First-principles data

Compound; Case; Functional; Remark; Result
Pca2₁ HfO2 with 6.25% Ti on the cation sites; (001) thin film under +1% epitaxial strain, equal biaxial, one Hf30Ti2O64 SQS supercell, single-domain, Cartesian 1 along the longest lattice vector of the polar cell, 3 along +P with fluorite as the zero of polarization; r2SCAN+rVV10; not checked against measurements; "piezoelectric stress constant e33 -2.07 C/m²; piezoelectric stress constant e31 -3.20 C/m²; piezoelectric stress constant e32 -2.11 C/m²; piezoelectric stress constant e15 -0.60 C/m²; piezoelectric stress constant e24 0.48 C/m²"
wurtzite AlN with 25% Be and 25% Si on the cation sublattice; zero stress, one Al24Be12Si12N48 special quasirandom structure (SQS), single-domain; DFT-LDA; not checked against measurements; "piezoelectric stress constant e33 1.31 C/m²; piezoelectric stress constant e31 -0.45 C/m²; piezoelectric stress constant e15 -0.24 C/m²; e31,f -0.79 C/m²"